Calculated properties

PBEsol on r2SCAN geometries run on NbC [Fm-3m], Sn(i) (remark: not checked against measurements; the ideal crystal is unstable in this method; it pushes an atom of C off its site) finished: solution energy of Sn relative to bulk Sn = 11.22 eV
LAK with a full core hole on r2SCAN geometries run on amorphous phase of In-Ga-Zn-O with 1:4:1 cation stoichiometry, O atom (neighbours Ga at 1.81 Å (which has 4 O), Ga at 1.92 Å (6 O), Ga at 1.94 Å (5 O)), sample 4, generated by quenching, no defect introduced, smeared by 1 eV, energy axis anchored to the peak position measured for ZnO (remark: not checked against measurements; a learned potential made the glass) finished: O K-edge absorption cross section at the 1st of 2 peaks = 1.47 Mb, oxygen K-edge photoabsorption cross section at peak 2 of 2 = 0.62 Mb
r2SCAN-D4//ωB97X-D3(BJ) run on gas-phase proton-transfer reaction SiH2Cl2 + CH3SH → SiH2ClSCH3 + HCl (remark: the same calculation in ωB97M-V missed its lab check on activation energies; part of the path wasn't followed, so the barrier may be higher) finished: ΔH‡ (298 K, singlet path, vs. separated reactants) = 76.9 kJ mol⁻¹
DD-PBE0 on HSE06 geometries run on diamond cubic Si [Fd-3m], Au on Si's site next to interstitial Li, charge 0, spin 1, about C3v symmetry, nucleus: Si with 3 Si at 2.33 Å and 1 Au at 2.36 Å, 2.36 Å from the atom with the most spin (remark: the ground state is unsure) finished: atomic spin population (Voronoi partitioning) = 0.024 electrons
ωB97M-V/SMD//B3LYP-D4 run on aqueous cleavage of the Si-C bond of SiF3-CH=CH2 (a cluster model of a low-k film, as made or after a plasma) by F⁻, 3 additional explicit water molecules, 1 M etchant, associative mechanism (remark: this method missed its lab check) finished: gas-phase electronic contribution to the activation free energy at 25 °C = 129.9 kJ mol⁻¹, ΔΔG‡_solv (continuum model, 25 °C) = -15.2 kJ mol⁻¹, ZPE contribution to ΔG‡ at 25 °C = -8.6 kJ mol⁻¹, thermal enthalpy contribution to the Gibbs free energy of activation at 25 °C = -5.3 kJ mol⁻¹, ΔG‡ − ΔH‡ at 25 °C (entropic term, −TΔS‡) = 12.2 kJ mol⁻¹
optB86b-vdW on r2SCAN geometries run on IrSi [Pnma], Pd migration by the vacancy mechanism, on Ir's site, paired with a vacancy of Ir, axes b < a < c (remark: the same calculation in r2SCAN missed its lab check; an upper bound) finished: activation energy for diffusion with a frozen-in vacancy concentration = 2.88 eV
HISS run on N-on-O substitutional defect near the amorphous HfO2/amorphous InGaZn4O7 heterointerface, site in the amorphous HfO2 film, 1.7 Å off interface 2, CN = 3 (Hf) (remark: one site in one model; shallow levels aren't counted; includes a wider rearrangement of the stack; a more oxidized form may be more stable) finished: stable charge state at the a-InGaZn4O7 VBM = 5 e, stable charge state with the Fermi level at the conduction band minimum of a-InGaZn4O7 = -1 e
HSE06+D3(BJ) run on V_O near the interface of amorphous SiO2 deposited on monolayer MoS2, site in the amorphous SiO2 film, 4.1 Å off interface 1, CN = 2 (Si) (remark: one site in one model; one charge is only metastable; includes a wider rearrangement of the stack; this method missed its lab check) finished: trap energy above the valence band of 1L MoS2, +2/0 transition = -0.43 eV, (+2/0) transition level below the conduction band minimum of monolayer MoS2 = 2.55 eV, E(+2/0) − E_V, with E_V of amorphous SiO2 = 2.29 eV, depth of the (+2/0) defect level below the conduction band edge of amorphous SiO2 = 5.18 eV
HSE06 on r2SCAN+rVV10 geometries run on monoclinic-phase HfO2 (P21/c) with 3.12% of anion sites occupied by Se, Hf32O62Se2 supercell, zero stress (remark: not checked against measurements) finished: computed VBM–CBM gap (counting any defect levels) = 4.12 eV
HSE run on m-ZrO2, Ba(Zr), charge -1, spin 1/2, about C1 symmetry, nucleus: Zr with 7 O at 2.01 to 2.74 Å, 2.74 Å from the atom with the most spin (remark: this charge is never the stable one) finished: quadrupolar coupling constant of ⁹¹Zr = 30.4 MHz, electric field gradient asymmetry parameter = 0.78, atomic spin population (Voronoi partitioning) = -0.012 electrons, net s-electron spin within the atom's projector augmented-wave sphere = -0.002 electrons, atomic p spin population ρ_p (PAW sphere) = -0.001 electrons, d-projected spin magnetization within the atom's PAW sphere = -0.009 electrons
r2SCAN+rVV10 run on B3-type Al0.67Sc0.33N with cation-site occupancies of 4.17% Ca and 4.17% Hf, zero external stress, random alloy modelled by one Al28Sc16Hf2Ca2N48 SQS (remark: not checked against measurements) finished: energy relative to the wurtzite-type (B4) structure = 125.3 meV per formula unit
HSE06-D3(BJ)//r2SCAN+rVV10 run on a-ZrF4, reaction Zr* + 4 F* + C2H6(g) → Zr vacancy + ZrF3(C2H5)(g) + HF(g) at a top Zr atom (originally bonded to 6 F), 1.39 nm² slab cell (remark: r2SCAN+rVV10 missed its lab check on which materials etch; one site of one small amorphous model) finished: ΔE_overall per atom removed = 5.06 eV